First-principles data

ωB97M-V//ωB97X-D3(BJ) run on gaseous Mo((CH3)3CNH)Br3 (remark: the singlet is spin-contaminated, so the true gap may be twice this) finished: ΔE(triplet → singlet) = 31.4 kJ mol⁻¹
rev-vdW-DF2 run on H2O on EtCp-precovered Ru(10-15) (1.8 EtCp/nm²), simulation cell of 1.69 nm² in the surface plane finished: Bader charge on the adsorbate (net) = -0.03 e, adsorbate-induced work function change = 0.00 eV, top harmonic vibrational frequency of the adsorbed species = 3497 cm⁻¹
r2SCAN + transition-state theory run on amorphous indium gallium oxide (In:Ga = 2:1 in atomic ratio) with interstitial hydrogen, realization no. 3 of the 180-atom cell (remark: a learned potential made the glass; the activation energy is too high, to judge by measurements) finished: Arrhenius activation energy of the defect diffusivity (q = +1, 100–400 °C) = 1.23 eV, base-10 logarithm of the diffusivity prefactor D0 in cm²/s in the +1 charge state, 100–400 °C = -1.3
LAK on r2SCAN geometries run on In-Zn-O in the amorphous phase (In:Zn at. ratio 1:3), Zn atom (bonded to 4 O; 3.64 Å from the defect) at interstitial H (charge +1; as a hydroxyl; nearest metals Zn at 2.3 Å, Zn at 2.5 Å, In at 2.6 Å, In at 2.9 Å and Zn at 2.9 Å) (remark: such values missed their lab check; a learned potential made the glass; includes a lasting rearrangement of the glass) finished: ⁶⁷Zn quadrupole coupling constant (C_Q) = 17.1 MHz
PW6B95-D3(BJ)//ωB97X-D3(BJ) run on exit-channel complex of the gas-phase Sn(CH3)Cl3 + Al(CH3)3 → Sn(CH3)2Cl2 + Al(CH3)2Cl ligand exchange, singlet state (remark: not checked against measurements) finished: 298 K enthalpy referenced to the isolated reactants = -154.4 kJ mol⁻¹
r2SCAN ΔSCF on r2SCAN+rVV10 geometries run on pristine (010) facet of β-phase Ga2O3, C atom (in C2H6N; bonded to 3 H and N; C-N 1.40 Å) of reacted SiH(NMe2)3 (split into C4H12N2Si (on Ga and O), H (on Ga) and C2H6N (on Ga)), adsorbate coverage of 0.73 per nm² (remark: not checked against measurements; the surface is metastable, as it has a lower form; other products may be lower) finished: C 1s core-electron binding energy shift (ΔCEBE) from C attached to 3 H and one N in gaseous (Me2N)3SiH = 0.16 eV, C 1s core-level shift in the initial-state approximation, referenced to C bonded to 3 H and N in gaseous HSi(NMe2)3 = 1.71 eV, screening contribution to the C 1s binding-energy shift relative to C bonded to 3 H and N in tris(dimethylamino)silane vapour = -1.55 eV
ωB97X-D3(BJ) run on W(OH)2F4 + H2O → W(OH)3F3 + HF (gas-phase protonolysis) finished: bond length r(W–F) (reactant 1, reacting bond) = 1.86 Å, first-reactant Mayer bond order for the W–F bond that undergoes reaction = 1.01, q(W) (Hirshfeld, reactant 1) = 0.93 e, H–O bond length (reacting bond, second reactant) = 0.96 Å, Mayer bond order (MBO) of the reactive H–O bond in the second reactant = 1.00
BEEF-vdW on rev-vdW-DF2 geometries run on clean Pd(111) single-crystal surface, ordered monolayer of the carboxylic acid C9H18O2 (R-COOH → RCOO* + ½ H2, R = octyl), 4.36 molecules per square nanometre, with 2 in the computational cell (remark: this kind of calculation missed its lab check; r2SCAN+rVV10's magnetism here may be an artefact; such changes were mostly too negative) finished: WF shift vs. uncoated substrate = -1.00 eV
dielectric-dependent range-separated hybrid r2SCAN run on free-standing monolayer h-BN hosting Cd at one B site beside one missing N atom finished: stable defect charge q (EF = midgap) = 0.00 e, highest thermodynamically stable charge state = 1 e, lowest stable charge state = -1 e
RPBE//rev-vdW-DF2 run on Rh(cyclo-CH2CHCHCHCHCH)* → Rh* + cyclo-CH2CHCHCHCHCH* on Rh(100) (remark: a bond is so stretched that an adsorbate may be little more than its pieces) finished: barrier height from the adsorbed reactant to the transition state = 0.24 eV
PBEsol on r2SCAN geometries run on an extra Zn atom in borophosphosilicate glass with three B and two P to 14 Si, charge 0, mean over cells (remark: not checked against measurements; the glass is a bond-switching model) finished: effective migration barrier over 10 Å, measured from the lowest site = 1.90 eV
PBEsol run on (101) surface of α-cristobalite SiO2 with 4.9 Q³ silanols/nm², band of the umbrella of CH3 bonded to O (2 modes per cell) at the reacting site after the step O-Hf(OMe)3* + H2O → O-Hf(OH)(OMe)2* + MeOH (earlier: Hf(OMe)4 monomer binds at O-H and loses OMe as MeOH), lateral cell size 1.6 nm² (remark: not checked against measurements; the product may have lower forms) finished: infrared intensity I⊥ (per cell, field perpendicular to the surface plane) = 0.5 km/mol